Simulation summary

crystal; symmetry; case; theory; remark; result
hexagonal MgO₂Zn; P6₃mc, #186; neutral Mg monovacancy (V_{Mg}), 32-atom supercell; r²SCAN; -; "total magnetization of the cell 2 Bohr magnetons; largest on-site spin moment 0.494 Bohr magnetons"
Ta8Sn; I4/mmm; (110) surface, 20.8 Å film; HSE06; doubtful: it includes the strain energy of another functional's geometry; E_surf 3.10 J/m^2
monoclinic Ba₄GeI₂Te; P2/m, #10; neutral Ba monovacancy (V_{Ba}) (next to 2 Ge, 3 I and 1 Te), 32-atom supercell; r²SCAN; -; "average outward relaxation of the first-neighbor shell around the defect 0.125 angstrom; displacement d_max of the most displaced host atom 0.231 angstrom"
triclinic potassium tribromide; P1̄, #2; (001) surface, slab thickness = 7.0 Å; N12-SX; -; electron affinity (EA) 3.46 eV
monoclinic Ca₄Eu₂Pb₃Sn₅; C2, #5; -; MACE-MPA-0 (machine-learned potential); -; formation enthalpy -0.49 eV/atom
tetragonal Ga₃LaRh; I4mm, #107; -; r2SCAN+SOC; -; D(E) averaged from about 0.2 eV below to about 0.2 eV above EF 0.560 states/eV per atom
orthorhombic AsBiSr₂Zn; Cmc2₁, #36; -; PBEsol; -; "Hill shear modulus 24.38 GPa; E_VRH 59.70 GPa; Poisson's ratio νH in the Hill approximation 0.224; longitudinal acoustic velocity (polycrystalline average) 3.439 km/s; polycrystalline shear wave velocity 2.051 km/s; Debye temperature from elastic constants 217.4 K"
tetragonal Ag₄Pd₅Zn; P4/mmm, #123; -; HSE06; -; D(E) averaged from about 0.2 eV below to about 0.2 eV above EF 0.260 states/eV per atom
tetragonal AgCa₄Mg; P4/mmm, #123; Cd substitutional on Ag (Cd_{Ag}), substituted fraction x = 1/4; rev-vdW-DF2; doubtful: it includes the strain energy of another functional's geometry; ΔE_sub -0.06 eV
monoclinic Mo₂SSe₇Ta₂; Cm, #8; -; r2SCAN+D3(BJ); -; "lattice parameter a 11.67 angstrom; unit-cell parameter b 6.733 angstrom; unit cell dimension c 14.05 angstrom"
orthorhombic AlB₃NP₃; Amm2, #38; -; MGGAC; -; computed energy band gap 0.99 eV
monoclinic NO₄Sc₆; C2, #5; -; HSE06; -; formation enthalpy -2.58 eV/atom